{"formula": "Er3Ru2GaGe2", "sg": "Cmcm", "case": "(010) surface", "xc": "RPBE", "remark": "on (010), nearest to Er", "RPBE dissociative adsorption energy of N2 (adjacent fragments) [eV]": -2.20}
{"formula": "NaLa3Tl4", "sg": "Im-3m", "case": "(110) surface", "xc": "RPBE", "remark": "on the LaTl side of (110), next to La and Na", "RPBE dissociative adsorption energy of N2 (adjacent fragments) [eV]": -2.38}
{"formula": "CaMg4Zn", "sg": "P-6m2, No. 187", "case": "(10-10) surface", "xc": "RPBE", "remark": "on the CaMg side of (10−10), next to Ca, Mg and Zn", "RPBE dissociative adsorption energy of N2 (adjacent fragments) [eV]": -1.12}
{"formula": "Ca2La4CoGe5", "sg": "P21/m, No. 11", "case": "(001) surface", "xc": "RPBE", "remark": "on (001), next to Ca, Co and La", "RPBE dissociative adsorption energy of N2 (adjacent fragments) [eV]": -2.22}
{"formula": "VMnP", "sg": "P4/nmm", "case": "(001) surface", "xc": "RPBE", "remark": "on (001), next to P and V", "RPBE dissociative adsorption energy of N2 (adjacent fragments) [eV]": 1.10}
{"formula": "La2Ni2Al", "sg": "Immm, No. 71", "case": "(001) surface", "xc": "RPBE", "remark": "on (001), nearest to Al and Ni", "RPBE dissociative adsorption energy of N2 (adjacent fragments) [eV]": -1.92}